Task: estimate the r2SCAN+rVV10 on rev-vdW-DF2 geometries result for an ordered monolayer of the amine C8H19N (R-NH2 → RNH2*, R = octyl) on bare W(110) (3.54 molecules per nm², 1 per cell) (remark: this kind of calculation missed its lab check; such changes were mostly too negative).
Answer: change in work function on coating -2.63 eV

Task: estimate the DFT-HSE06 result for a vacancy of Hf in HfSiO4 in I41/amd (in its lowest form at each charge) (remark: a doubtful state; an unsure charge correction; not checked against measurements).
Answer: pressure coefficient of the transition level's height above the valence band (-2/-4) 19 meV/GPa and pressure coefficient of the transition level's depth below the conduction band (-2/-4) 6 meV/GPa

Task: estimate the r2SCAN with HSE06 band edges result for a P-for-Zr substitution (PZr) in zircon-type ZrSiO4 (remark: a further charge may be stable; this method missed its lab check).
Answer: highest stable charge 1 e

Q: What does RPBE//rev-vdW-DF2 give for the reaction SiF* → F* + Si* on Si-terminated PtSi(011) (axes b < a < c) (remark: not checked against measurements)?
A: The reaction energy (each species adsorbed separately) is -0.38 eV.

Task: estimate the transition-state theory on HSE06-D3(BJ)//r2SCAN+rVV10 result for the reaction O-H* + Ru(EtCp)2 → O-Ru(EtCp)* + EtCpH (Ru(EtCp)2 = bis(ethylcyclopentadienyl)ruthenium) on amorphous HfO2 with 6.7 OH per nm² (1.19 nm² cell, gas at 10 Pa) (remark: r2SCAN+rVV10 missed its lab check on sticking probabilities; one patch of a glass that a learned potential made).
Answer: log10 of the reverse rate constant in s⁻¹ (250 °C) 6.7 and log10 of the reaction probability per collision (250 °C) -13.3

Q: What does transition-state theory on ωB97M-V//r2SCAN+rVV10 give for the reaction C4H9S* + H2O → BuSH + OH* at a full inhibitor layer of butanethiol (bound by BuSH + OH* → C4H9S* + H2O; 2.7 per nm²) on amorphous TiO2 with 4.1 OH per nm² (1.46 nm² cell, gas at 10 Pa) (remark: r2SCAN+rVV10 missed its lab check on layers' densities and losses; one patch of a glass that a learned potential made; the loss may only thin the layer)?
A: The log10 of the net rate per site in s⁻¹, ignoring competing reactions (150 °C) is 2.7, the log10 of the net rate per site in s⁻¹, ignoring competing reactions (250 °C) is 2.4, the log10 of the net rate per site in s⁻¹, ignoring competing reactions (350 °C) is 2.2 and the log10 of the net rate per site in s⁻¹, ignoring competing reactions (450 °C) is 2.1.

Task: estimate the LC-ωPBE-D3(BJ)/SMD//B3LYP-D4 with no outer waters result for the aqueous conversion of [TiF(OH)3(H2O)2] (distorted octahedral, singlet) to [TiF(OH)3] (tetrahedral, singlet) (balanced by liquid water) (remark: not checked against measurements).
Answer: standard Gibbs energy change at 25 °C -15.6 kJ/mol

Task: estimate the rev-vdW-DF2 result for CH3N(CH3)CH2C(CH2)O adsorbed on Ni-terminated δ-Ni2Si(100) (axes b < a < c).
Answer: net Bader charge on the adsorbate -0.82 e, work function change on adsorption (one adsorbate per 1.05 nm²) -1.02 eV and highest harmonic wavenumber of the adsorbate 3123 cm-1

Task: estimate the r2SCAN+rVV10 result for the removal of one surface atom as GeCl4(g) on Si0.5Ge0.5(100), with OH on each dimer's Si and H on its Ge, on alternate sides of the row, after replacing 3.3 OH per nm² by Cl (1.23 nm² cell) (remark: not checked against measurements; an upper bound; one random arrangement of the alloy).
Answer: removal energy (at the easiest site found, with any ligands taken from the surface) 8.18 eV

Task: estimate the PBEsol (partly with r2SCAN force constants) + T-matrix and Boltzmann transport result for an As-for-Ga substitution (AsGa) in monoclinic gallium(III) oxide (octahedral Ga site, charge +2, no free-carrier scattering, 1e20 defects/cm³, averaged over directions) (remark: the same calculation in r2SCAN missed its lab check on dopants that give free carriers).
Answer: lattice thermal conductivity at 300 K (with only the defect's mass change) 17.0 W/(m K)

Q: What does r2SCAN ΔSCF on r2SCAN+rVV10 geometries give for an O atom (bonded to C and Al; accepting 2 H bonds from N) of intact adsorbed AlMe2(OiPr) on NH2/NH3-terminated AlN(0001) (3:1, one adsorbate on each top Al atom) (coverage 1.00 per nm²) (remark: its lab check passed, but had no case like this; the slab has an unscreened polarization field; the slab's own field lowers the top's lines by roughly 0.55 eV against the substrate's)?
A: The core-level O 1s binding energy (from the vacuum level of the adsorbate-free surface, calibrated to one measured line) is 534.85 eV.

Q: What does harmonic transition-state theory on r2SCAN+rVV10//rev-vdW-DF2 give for the reaction of adsorbed NiCl with adsorbed H to give adsorbed Ni and adsorbed HCl on the Si-terminated (111) surface of NiSi2 (remark: the same calculation in rev-vdW-DF2 missed its lab check on barriers; the path may rise further; only an estimate, as no saddle converged)?
A: The log10 of the forward rate constant in s⁻¹ (200 °C, per site at unit coverages) is 0.0, the log10 of the forward rate constant in s⁻¹ (300 °C, per site at unit coverages) is 2.4, the log10 of the forward rate constant in s⁻¹ (400 °C, per site at unit coverages) is 4.1 and the log10 of the backward rate constant in s⁻¹ (300 °C, per site at unit coverages) is 12.8.

Q: What does a collision-limit estimate on ωB97M(2)//PBE0-D3(BJ) with Lindemann falloff give for the gas-phase reaction MoOF → MoF + O (remark: not checked against measurements)?
A: The log10 of an upper bound on the rate constant in s⁻¹ (300 °C, in 100 Pa of N2) is -49.5.

Task: estimate the CCSD(T)//ωB97X-D3(BJ) result for the gas-phase dissociative electron attachment e⁻ + BH2Me → BHMe + H⁻ (remark: not checked against measurements).
Answer: thermochemical threshold energy at 0 K 3.71 eV

Q: What does ωB97M-V//PBE0-D3(BJ) give for the gas-phase reaction NbI5 → NbI4 + I (remark: not checked against measurements; unsure, as CCSD(T) disagrees)?
A: The bond dissociation enthalpy at 298 K is 93.6 kJ/mol, the Gibbs energy of reaction at 298 K and 1 bar is 52 kJ/mol, the Gibbs energy of reaction at 500 K and 1 bar is 22 kJ/mol and the Gibbs energy of reaction at 700 K and 1 bar is -7 kJ/mol.

Q: What does ωB97X-D3(BJ) give for gaseous AlCl(OH2)⁺ (doublet, cation of: aquachloroaluminium)?
A: The zero-point energy is 0.727 eV, the lowest harmonic wavenumber is 160 cm-1 and the highest harmonic wavenumber is 3803 cm-1.